Compound & Space group & System & expt. & Functional & Remark & Result \\
\hline
Zr$_{12}$Ca$_7$RaO$_{32}$ & Cm, monoclinic & - & - & r²SCAN & - & shear modulus of elasticity 48 GPa; elastic modulus 127 GPa \\
Sr$_9$Ge$_5$ & P6$_3$/m, hexagonal & (0001)-oriented surface & - & r²SCAN & on (0001), C next to Sr, H to Ge and Sr & DFT-r2SCAN reaction barrier for CH$_4$ dissociation from the adsorbed molecular precursor 0.98 eV; dissociative adsorption barrier of gas-phase CH$_4$ (r2SCAN) 0.852 eV; transition-state (TS) energy for CH$_4$ splitting at the r2SCAN level 0.85 eV \\
ζ-Fe2N-type W$_2$C & - & (1 1 1)-oriented surface & W2C (phase not stated): work function = 4.58 eV (thermionic emission) & r²SCAN & - & work function Φ 4.17 eV \\
Ga$_7$MgLa$_8$O$_{24}$ & P-1, triclinic & - & - & GGA-PBEsol & - & formation energy from the elements -2.77 eV per atom \\
γ-MnP$_4$ & - & - & - & r²SCAN & - & formation energy from the elements -0.35 eV per atom \\
BiSbS3 & Pnma & F on S's site & - & the study of a defect in HSE06 (with r2SCAN+rVV10's lattice and size correction) & - & E$_A$ − E$_{VBM}$ of the defect (HSE06) 1.68 eV; deepest defect level from the nearest band edge (HSE06) 0.08 eV; F donor level below the conduction band minimum (HSE06) 0.08 eV \\
Sn$_4$Co$_2$Fe & C2/m, monoclinic & - & - & r2SCANh & the magnetic order is undecided & site magnetic moment (max.) 2.85 Bohr magnetons; net magnetization 0.54 T; energy gain of the FM state over the most stable alternative spin configuration 46 meV per magnetic atom \\
V$_3$Ta$_2$Si$_3$ & Ibam, orthorhombic & (2 1 1)-oriented surface & - & r²SCAN & - & surface energy per unit area 2.62 J/m2 \\
Sc$_6$TeO$_{12}$ & R-3, rhombohedral & - & - & HSE & - & calculated E$_g$ 5.40 eV \\
Zr$_2$B & R-3m, rhombohedral & - & - & r2SCAN+rVV10 & - & shear modulus of elasticity 66 GPa; elastic modulus 168 GPa \\
CaLaCu4 & Immm & - & - & r²SCAN & - & K$_0$ 65 GPa \\
TiTl$_2$S$_3$ & C2/c, monoclinic & - & - & HSE06 with spin-orbit coupling & - & ΔE$_g$ (smallest vertical gap minus band gap, HSE06 with SOC) 0.45 eV; decrease in the HSE06 bandgap on including SOC 0.14 eV \\
Y$_2$O$_2$Te & I4/mmm, tetragonal & (1 0 0)-oriented surface & - & r2SCAN+rVV10 & - & ionization potential (semilocal DFT) 4.01 eV; electron affinity (semilocal DFT) 2.58 eV \\
V$_3$ScO$_9$ & C2/c, monoclinic & - & - & r2SCAN+rVV10 & - & V/N 16.0 Å3/atom \\
Co12Si18C & P31m & no spin & - & r²SCAN & - & V/N 12.2 Å3/atom \\
Tb$_5$SiTe$_4$ & I4/m, tetragonal & - & - & r2SCAN+rVV10 & - & surface energy of the most stable facet and termination 0.66 J/m2; work function of the most stable termination of the lowest-energy surface 3.11 eV \\
Sr$_2$GeO$_4$ & Pna2$_1$, orthorhombic & (1 0 0)-oriented surface & - & r²SCAN & - & surface energy per unit area 0.91 J/m2 \\
scheelite-type VScO$_4$ & - & nickel replacing scandium & - & the study of a defect (r2SCAN, against HSE06's band edges) & - & ΔE$_f$ of the defect at midgap under optimal growth conditions for its formation 1.64 eV \\
Sr4In2N & I41/amd & (101) surface & - & RPBE & - & RPBE E$_{ads}$(N$_2$, molecular) -0.19 eV \\
VZr$_8$Y$_7$N$_{16}$ & P-1, triclinic & - & - & r²SCAN & - & net magnetic moment μ 0.00 Bohr magnetons per atom \\
NbZrO$_4$F & Cc, monoclinic & - & - & the study of doping limits (r2SCAN, against HSE06's band edges) & - & p-type Fermi-level pinning energy above the valence-band maximum 2.60 eV \\
ZrTi4N & C2/c & dilute Mo solute & - & r²SCAN & - & Mo solution enthalpy 0.43 eV; solution enthalpy ΔH$_{sol}$ of Mo at the solid solubility limit 0.70 eV; V(cell with one Mo solute) − V(pristine cell) -7.6 Å³ \\
S$_4$N$_2$ & P4$_2$nm, tetragonal & - & - & r2SCAN+rVV10 & - & K$_0$ 14 GPa \\
BeCd$_3$O$_4$ & Pmn2$_1$, orthorhombic & nitrogen replacing oxygen & - & r2SCAN, against HSE06's band edges & - & position of the defect's donor level below E$_{CBM}$ 0.98 eV; distance of the deepest charge transition level from the closer band edge 0.85 eV \\